DFT results

Calculations on an ordered monolayer of the carboxylic acid C11H5F17O2 (R-COOH → RCOO* + ½ H2, R = 1H,1H,2H,2H-perfluorodecyl) on bare Cu(100) (2.25 molecules per nm², 1 per cell) with r2SCAN+rVV10 on rev-vdW-DF2 geometries (remark: not checked against measurements) yield a reaction energy per molecule relative to the uncoated surface and gas-phase molecules (negative = favorable) of -2.02 eV and a work function Φ of the uncoated substrate of 4.65 eV.